DFT results

We ran PBEsol ΔSCF on r²SCAN+rVV10 geometries on a C atom (in CHO2Ru; bonded to H and 2 O) of the adsorbed product of the step O-Ru(C5H5)* + HCOOH → O-Ru(O2CH)* + CpH (earlier: RuCp2 binds at O-H and loses Cp as CpH) on α-cristobalite SiO2(101) surface with 4.9 single silanol groups per nm² (coverage 0.61 × 10¹⁴ cm⁻²) (remark: not checked against measurements; the product may have lower forms; less sure, as electrons probably drifted into a level that the hole pulls down) and found that its C 1s core-level shift relative to C bonded to H and 2 O in gas-phase HCOOH is -1.90 eV.